DFT results

amorphous multicomponent oxide with In, Ga and Zn cations in a mole ratio of 1:4:1, O atom (bonded to 1 In and 2 Ga; 3.28 Å from the defect) at an O vacancy (charge +2; the missing O was bonded to 1 Ga and 2 Zn; nearest metals Ga at 2.2 Å, Zn at 2.4 Å, Zn at 2.6 Å, Ga at 3.2 Å and Ga at 3.5 Å) by r2SCAN (remark: not checked against measurements; a learned potential made the glass; includes a lasting rearrangement of the glass; without the cell's charged background, about 0.2 eV higher per unit of positive charge; with the core hole its sign may differ) → initial-state chemical shift of the O 1s binding energy from its mean in the defect-free film 0.58 eV, initial-state ΔBE(O 1s) vs. the same atom without the defect -0.01 eV
amorphous In-Ga-Zn oxide (In:Ga:Zn = 1:3:6), O atom (neighbours Zn at 1.90 Å (which has 3 O), Zn at 1.97 Å (4 O), Zn at 2.02 Å (4 O), Zn at 2.05 Å (4 O); 2.74 Å from the defect) at an O vacancy (charge +2; the missing O was bonded to 1 Ga and 3 Zn; nearest metals Zn at 2.3 Å, Zn at 2.5 Å, Zn at 2.6 Å, Ga at 2.8 Å and Zn at 3.2 Å) by r2SCAN (remark: not checked against measurements; a learned potential made the glass; includes a lasting rearrangement of the glass; without the cell's charged background, about 0.2 eV higher per unit of positive charge; with the core hole its sign may differ) → initial-state chemical shift of the O 1s binding energy from its mean in the defect-free film 0.68 eV, initial-state ΔBE(O 1s) vs. the same atom without the defect 0.52 eV
low-density non-crystalline InGaZnO4 (mass density 5.53 g/cm³), O atom (neighbours Ga at 1.78 Å (which has 4 O), Ga at 1.79 Å (4 O); 2.94 Å from the defect) at interstitial H (charge -1; as H on metal; nearest metals Ga at 1.5 Å, Ga at 2.7 Å, Ga at 2.8 Å, Ga at 3.2 Å and Zn at 3.3 Å) by r2SCAN (remark: not checked against measurements; a learned potential made the glass; usually not the lowest form at this charge; includes a lasting rearrangement of the glass; without the cell's charged background, about 0.2 eV higher per unit of positive charge; with the core hole its sign may differ) → initial-state chemical shift of the O 1s binding energy from its mean in the defect-free film -1.06 eV, initial-state ΔBE(O 1s) vs. the same atom without the defect -1.41 eV
amorphous Ga-Zn-O with Ga:Zn = 2:1, O atom (neighbours Ga at 1.93 Å (which has 4 O), Ga at 2.01 Å (4 O), Zn at 2.10 Å (4 O), Zn at 2.12 Å (4 O); 2.54 Å from the defect) at an O vacancy (charge +2; the missing O was bonded to 2 Ga and 1 Zn; nearest metals Ga at 2.0 Å, Ga at 2.4 Å, Zn at 2.9 Å, Ga at 3.0 Å and Zn at 3.7 Å) by r2SCAN (remark: not checked against measurements; a learned potential made the glass; includes a lasting rearrangement of the glass; without the cell's charged background, about 0.2 eV higher per unit of positive charge; with the core hole its sign may differ) → initial-state chemical shift of the O 1s binding energy from its mean in the defect-free film 1.41 eV, initial-state ΔBE(O 1s) vs. the same atom without the defect 0.91 eV
Ga2O3 with an amorphous structure, O atom (bonded to 3 Ga; 3.07 Å from the defect) at interstitial H (charge -1; as H on metal; nearest metals Ga at 1.5 Å, Ga at 2.6 Å, Ga at 3.4 Å, Ga at 3.4 Å and Ga at 3.5 Å) by r2SCAN (remark: not checked against measurements; a learned potential made the glass; usually not the lowest form at this charge; without the cell's charged background, about 0.2 eV higher per unit of positive charge; with the core hole its sign may differ) → initial-state chemical shift of the O 1s binding energy from its mean in the defect-free film 0.32 eV, initial-state ΔBE(O 1s) vs. the same atom without the defect 0.02 eV
amorphous In-Ga-O with In:Ga = 2:1, O atom (neighbours Ga at 1.83 Å (which has 4 O), Ga at 1.95 Å (5 O), In at 2.08 Å (6 O); 2.68 Å from the defect) at an O vacancy holding two H (charge 0; as two H on metals; the missing O was bonded to 1 In and 2 Ga; nearest metals Ga at 1.9 Å, Ga at 2.0 Å, In at 2.5 Å, In at 3.1 Å and In at 3.3 Å) by r2SCAN (remark: not checked against measurements; a learned potential made the glass; with the core hole its sign may differ) → initial-state chemical shift of the O 1s binding energy from its mean in the defect-free film -0.21 eV, initial-state ΔBE(O 1s) vs. the same atom without the defect -0.48 eV
amorphous multicomponent oxide with In, Ga and Zn cations in a mole ratio of 1:2:1, O atom (bonded to 2 In and 2 Zn; 2.79 Å from the defect) at an O vacancy holding one H (charge +1; as H on metal; the missing O was bonded to 1 In and 2 Ga; nearest metals Ga at 1.8 Å, In at 2.3 Å, Zn at 2.8 Å, Zn at 2.8 Å and Zn at 3.1 Å) by r2SCAN (remark: not checked against measurements; a learned potential made the glass; without the cell's charged background, about 0.2 eV higher per unit of positive charge; with the core hole its sign may differ) → initial-state chemical shift of the O 1s binding energy from its mean in the defect-free film -0.02 eV, initial-state ΔBE(O 1s) vs. the same atom without the defect 0.07 eV
amorphous In-Ga-O with In:Ga = 1:1, O atom (of a hydroxyl; neighbours Ga at 1.92 Å (which has 4 O), In at 2.14 Å (5 O); H at 1.007 Å; 1.01 Å from the defect) at interstitial H (charge -1; as a hydroxyl; nearest metals Ga at 2.3 Å, Ga at 2.5 Å, In at 2.5 Å, In at 3.2 Å and In at 3.2 Å) by r2SCAN (remark: not checked against measurements; a learned potential made the glass; metals trap two of the electrons, and in HSE06 such forms are almost never as stable as charge +1; includes a lasting rearrangement of the glass; without the cell's charged background, about 0.2 eV higher per unit of positive charge; with the core hole its sign may differ) → initial-state chemical shift of the O 1s binding energy from its mean in the defect-free film 0.21 eV, initial-state ΔBE(O 1s) vs. the same atom without the defect 0.66 eV
amorphous In-Ga-O with In:Ga = 1:5, O atom (bonded to 3 Ga; to 1 In and 2 Ga without the defect; 3.83 Å from the defect) at an O vacancy holding one H (charge -1; as H on metal; the missing O was bonded to 1 In and 2 Ga; nearest metals In at 1.8 Å, Ga at 2.0 Å, Ga at 2.2 Å, Ga at 3.3 Å and Ga at 3.5 Å) by r2SCAN (remark: not checked against measurements; a learned potential made the glass; metals trap two of the electrons, and in HSE06 such forms are almost never as stable as charge +1; without the cell's charged background, about 0.2 eV higher per unit of positive charge; with the core hole its sign may differ) → initial-state chemical shift of the O 1s binding energy from its mean in the defect-free film -0.13 eV, initial-state ΔBE(O 1s) vs. the same atom without the defect -0.01 eV